DFT results

formula	space group	system	method	remark	E_form [eV]
Pt4PdCu4	No. 139	neutral Cu vacancy, 27-atom supercell, referenced to the pure elements	PBEsol	-	1.51
Sc6GeAs2Te3	No. 2	neutral Sc vacancy (next to 3 As and 3 Te), 36-atom supercell, referenced to the pure elements	r2SCAN	-	2.25
ordered Sr0.5Ca0.5Ga2	No. 216	neutral Sr vacancy, 48-atom supercell, referenced to the pure elements	optB88-vdW	doubtful: it includes the strain energy of another functional's geometry	1.44
Sr2LaSbO6	No. 14	neutral La antisite on the Sr site, 40-atom supercell, referenced to the pure elements	r2SCAN+rVV10	-	0.66
TiW2	Fd-3m	neutral Ti-on-W antisite, 24-atom cell, Ti-rich	mBEEF	doubtful: it includes the strain energy of another functional's geometry	0.07
VHf4TaC6	No. 1	neutral Hf vacancy (site 2 of 4), 36-atom supercell, referenced to the pure elements	r2SCAN	-	7.35
Nb4V2CN5	P3m1	neutral O interstitial, 48-atom cell, from the pure elements	PBEsol	-	3.49
Ti6Ga2N	No. 123	neutral Ga vacancy, 36-atom supercell, referenced to the pure elements	PET-MAD-S 1.6 (machine-learned potential)	-	3.36
Ca2AgGa3Al4	No. 115	neutral Ag antisite on the Ca site, 30-atom supercell, referenced to the pure elements	PBEsol	-	2.48
RuOsTe4	P2/m	neutral Os interstitial, 24-atom cell, from the pure elements	r2SCAN	-	3.28
TaZrS4	No. 10	neutral Zr vacancy, 24-atom supercell, referenced to the pure elements	HSE06+D3(BJ)	doubtful: it includes the strain energy of another functional's geometry	5.14
Ti5Ge3O	P63/mcm	neutral Ge vacancy, 36-atom cell, from the pure elements	PBEsol	-	3.49
TiWPt2Al4	Pmm2	neutral Pt-on-Al antisite (site 4 of 4), 32-atom cell, from the pure elements	LAK	doubtful: it includes the strain energy of another functional's geometry	0.67
Ti5V8	No. 166	neutral Ti vacancy (12-fold site), supercell of 52 atoms, under titanium-rich conditions	PBEsol	-	1.88
YFBr2	-	neutral Y vacancy in a sheet, 36-atom cell, from the pure elements	PBEsol	-	11.66
Zr2AgAl	No. 123	neutral Zr antisite on the Ag site, 32-atom supercell, referenced to the pure elements	r2SCAN+D3(BJ)-ATM	-	0.91